Calculated properties

Q: What does DD-PBE0 on HSE06 geometries give for Ir at the Si position in 4H-SiC (4H polytype, charge 0, spin 1/2, on the hexagonal site of Si, about Cs symmetry, nucleus: Ir with 4 C at 1.99 to 2.05 Å, part of the defect and with the most spin) (remark: transition-metal guests' couplings missed their lab check; the orbital term is left out, and may be large; the isotropic part lacks core polarization)?
A: The anisotropic ¹⁹³Ir hyperfine constant b (A∥ = a + 2b) is 26.3 MHz.